Calculated properties

## monoclinic La4Y2Si3Se3 (C2/m)
PET-OMat-S (machine-learned potential) results
remark: without LO-TO splitting
top zone-centre optical mode: 271 1/cm

## rhombohedral VTa2SiC4 (R3m)
SevenNet-l3i5 (machine-learned potential) results
remark: without LO-TO splitting
top zone-centre optical mode: 707 1/cm

## CrSe2, sheet
PET-OMat-S (machine-learned potential) results
remark: not the ground state; without LO-TO splitting
top zone-centre optical mode: 252 1/cm

## W4IrRhAl6 (P-3m1)
PET-OMAD-S (machine-learned potential) results
remark: without LO-TO splitting
top zone-centre optical mode: 585 1/cm

## cubic Mn3Si (trimanganese silicide) (Pm-3m)
GGA-PBEsol results
remark: without LO-TO splitting
top zone-centre optical mode: 376 1/cm

## tetragonal Cd3SeTe2 (I-4m2), cell parameters taken from Hg3SeTe2
GGA-PBEsol results
remark: without LO-TO splitting
top zone-centre optical mode: 164 1/cm

## tetragonal ZnNiN (P4/mmm)
MACE-MPA-0 (machine-learned potential) results
remark: without LO-TO splitting
top zone-centre optical mode: 785 1/cm

## trigonal RbCdBiBr6 (P312)
WC results
remark: doubtful: it relaxed to a cell whose proportions differ from the given one's by over 8%; without LO-TO splitting
top zone-centre optical mode: 171 1/cm